First-principles data

compound, system, theory, remark, result
N-doped Ir Σ5 (210)[001] symmetric tilt grain boundary (fcc), "substituting for Ir 1.0 Å from the boundary plane, one solute atom per 0.83 nm²", r²SCAN, this method missed its lab check; the solute relaxes over 1 Å off that site, segregation energy relative to an interstitial site in bulk Ir (negative = favorable segregation) -0.80 eV
perovskite (SrTiO3)_4 containing 1 substitutional Ba at Sr positions, "(110) film at 0% biaxial strain, space group Pm, pseudocubic axes a ≤ b", GGA-PBEsol, not checked against measurements; for one orientation of the dopants, a-axis length 3.919 angstrom; b 3.919 angstrom; c-axis length 3.918 angstrom; formula unit volume Vfu 60.18 Å³; average bond angle at anions shared by neighboring octahedra 174.7 degrees; maximum angular distortion of the unit cell from 90° 0.1 degrees
nitrogen-containing SiO2 on the (001) surface of silicon, Si atom (bonded to 1 O at 1.68 Å and 2 Si at 2.40 Å; 2.5 Å from the defect's centre; 1.3 Å into the Si from the interface) at a regular Si-Si bond with added H (charge -1; 1.2 Å into the Si from the interface) in a stack, r2SCAN ΔSCF on HSE06 geometries, atoms' shifts narrowly missed their lab check; one small model of the interface; atoms move off their sites; the frozen core made Si's shifts 12% too large in test molecules, Si 2p CLS vs. the average BE inside defect-free Si 0.00 eV
amorphous In-Ga oxide (In:Ga = 1:1), "In atom (bonded to 6 O; to 5 O without the defect; 3.09 Å from the defect) at an O vacancy (charge +2; the missing O was bonded to 1 In and 2 Ga; nearest metals Ga at 2.3 Å, Ga at 2.3 Å, Ga at 2.6 Å, Ga at 2.8 Å and In at 3.1 Å)", LAK on r2SCAN geometries, "such values missed their lab check, which had only other elements; a learned potential made the glass", ¹¹⁵In nuclear quadrupole coupling constant (C_Q) -399 MHz